First-principles data

Within ωB97M-V without VV10//ωB97X-D3(BJ), gaseous LaCp2(SiH3) (name: bis(cyclopentadienyl)(silyl)lanthanum) (remark: not checked against measurements) is found to have a mean static electronic polarizability of 27.8 Å³.

gaseous Zr(OMe)4(NCMe) (name: (acetonitrile)tetramethoxozirconium) was studied in ωB97M-V without VV10//ωB97X-D3(BJ) (remark: not checked against measurements), where its mean static electronic polarizability equals 21.6 Å³.

gaseous PdCpH (name: (cyclopentadienyl)hydridopalladium) was studied in ωB97M-V without VV10//ωB97X-D3(BJ) (remark: not checked against measurements), where its mean static electronic polarizability equals 13.7 Å³.

Within ωB97M-V without VV10//ωB97X-D3(BJ), gaseous Co(tBu-dad)2 (name: bis(1,4-di-tert-butyl-1,4-diazabutadiene)cobalt) (remark: not checked against measurements; spin-contaminated) is found to have a mean static electronic polarizability of 46.0 Å³.